Simulation summary

SevenNet-l3i5 (machine-learned potential) predicts that MoVHfN$_{3}$ (#156) (4.5 GPa) has a volume of 10.0 Å3/atom.

DFT-LDA gives WC-type molybdenum mononitride (-1% uniaxial deformation along [1$\bar{1}$00]) an electronic density of states near the Fermi level (within about 0.2 eV) of 0.521 states/eV per atom, an average electron speed at the Fermi level of 6.526 10⁵ m/s, an energy relative to the unstrained structure of 1.755 meV atom⁻¹ and a uniaxial normal stress (compression negative) of -5.924 GPa.

MACE-MPA-0 (machine-learned potential) gives Al$_{7}$Cu$_{4}$Ni$_{2}$Co$_{2}$ (#156) an elastic stiffness c44 of 55.73 GPa, a Hill-averaged Poisson ratio of 0.322, an aggregate compressional wave velocity V$_{P}$ of 5.918 km s⁻¹, a polycrystalline shear wave velocity of 3.032 km s⁻¹ and a Debye temperature (elastic) of 418.5 K.

MACE-MPA-0 (machine-learned potential) gives ordered In$_{0.5}$Al$_{1.5}$O$_{3}$ (#146) (biaxial ε$_{∥}$ = +0.75%, (10$\bar{1}$0) plane) an energy relative to the unstrained structure of 1.299 meV atom⁻¹ and an average in-plane stress (tensile positive) of 2.789 GPa.

HSE06 hybrid DFT predicts that In$_{2}$CaTe$_{4}$ (#82) has a calculated minimum direct energy gap of 2.067 eV.

rev-vdW-DF2 gives WSnS$_{2}$Se$_{2}$ (#10) a shortest S–X distance (X in the first shell) of 2.447 Å and a maximum distance from S to its first-shell neighbors of 2.690 Å.

PET-OMat-S+D3(BJ) (machine-learned potential) gives BeBaS$_{2}$ (#156) a formation enthalpy of -1.04 eV per atom.

DFT (PBE) predicts that TiTlCsCl$_{6}$ (#156) (remark: without LO-TO splitting) has a highest optical phonon frequency at Γ of 324 cm-1.

DFT-LDA gives MnCrO$_{4}$ (#65) (5 GPa) a net magnetic moment μ of 0.14 μB per atom. As measured, Mn0.5Cr0.5O2 (alloy, orthorhombically distorted rutile, CaCl2 type, Pnnm) at ambient pressure has a saturation moment per atom of 0.107 μB.

DFT (PBE) predicts that BaNa$_{4}$N$_{2}$ (#141) (6 GPa) has a volume of 19.4 Å3/atom.

DFT (PBE) gives a sheet of Sc2SeTe2 (+2.4% uniaxial strain in its plane, at right angles to a shortest lattice vector, other dimensions held) a calculated minimum direct energy gap of 1.076 eV.

PBE+D3(BJ) predicts that a 2D sheet of Mo$_{3}$WSeTe$_{7}$ (remark: doubtful) has a vacuum work function of 4.44 eV.

DFT-LDA predicts that Pb$_{2}$ZrTiO$_{6}$ (PZT 50/50) (#44) has a volume of 12.9 Å3/atom.

r2SCAN+rVV10 gives S (sulfur) (#152) a calculated minimum direct energy gap of 2.543 eV.

MACE-MPA-0 (machine-learned potential) predicts that Al2RuFeO6 (R3) has an elastic stiffness c44 of 63.98 GPa.

PBE+D3 predicts that Ga4SeS3 (P3m1) (+1.6% biaxial strain in the (0001) plane) has a harmonic mean of the directional hole effective masses of 0.312 m_0.